Computed values

Ti$_{2}$GeSi$_{3}$ (space group Pmmn) / r²SCAN / shear modulus 105 GPa / Young's modulus 247 GPa
LuZrCo$_{2}$Si$_{2}$ (space group P2$_{1}$/m) / r²SCAN / shear modulus 90 GPa / Young's modulus 223 GPa
Ag$_{2}$In$_{8}$As$_{7}$Te$_{3}$ (space group C2) / r²SCAN / shear modulus 20 GPa / Young's modulus 54 GPa
LaOBr (space group P4/nmm) / r²SCAN+rVV10 / shear modulus 34.8 GPa / Young's modulus 87.4 GPa
Zn$_{3}$WN$_{4}$ (space group Pbca) / r²SCAN / shear modulus 60 GPa / Young's modulus 160 GPa
Sc3Hf6Co8 (space group I4/mmm) / r²SCAN / shear modulus 78 GPa / Young's modulus 190 GPa
Sr$_{2}$ZnTeO$_{6}$ (space group P2$_{1}$/c) / r²SCAN / shear modulus 54 GPa / Young's modulus 143 GPa
RbSeS (space group P$\bar{1}$) / r²SCAN+rVV10 / shear modulus 6 GPa / Young's modulus 16 GPa